First-principles data

YZrCu₂ (Fm3̄m) by WC → energy of formation -0.08 eV/atom